DFT results

crystal & symmetry & functional & vibrational free energy at 50 K [meV per atom] & vibrational free energy at 100 K [meV per atom] & vibrational free energy at 200 K [meV per atom] & vibrational free energy at 298 K [meV per atom] & vibrational free energy at 600 K [meV per atom] & vibrational free energy at 1000 K [meV per atom] \\
\hline
KAgZrSeS2 & P21/m & r²SCAN & 29 & 24 & 2 & -30 & -173 & -422 \\
Fe2(HPO3)3 & P63/m & r2SCAN+U & 120 & 119 & 112 & 99 & 32 & -105 \\
In2VO5 & Pna21 & r2SCAN+U & 64 & 63 & 54 & 37 & -50 & -221 \\
B1 Be2 F2 K1 O3 & R32 & r²SCAN & 98 & 96 & 88 & 73 & -1 & -149 \\
Au1 Cs1 S1 & Cmcm & r2SCAN+rVV10 & 21 & 11 & -21 & -65 & -243 & -538 \\
Al1 Ca1 In1 S4 & Cmcm & r²SCAN & 41 & 38 & 22 & -4 & -124 & -341 \\
Ge1 Mg2 O4 & Pnma & r²SCAN & 76 & 75 & 69 & 56 & -17 & -168 \\
Ag2 Ba3 P4 Zn2 & P3̄m1 & r2SCAN+rVV10 & 26 & 21 & -2 & -36 & -184 & -439 \\
Ag1 N2 O6 & P2₁/c & r2SCAN+rVV10 & 100 & 97 & 86 & 67 & -19 & -182 \\
S5 Sn4 & I4/m & r2SCAN+rVV10 & 23 & 17 & -7 & -43 & -198 & -462 \\
As1 Ge1 P1 Zn1 & I2₁2₁2₁ & r²SCAN & 39 & 35 & 20 & -6 & -127 & -346 \\
Ga1 Sb2 Ti5 & I4/mcm & r²SCAN & 35 & 33 & 17 & -9 & -130 & -351 \\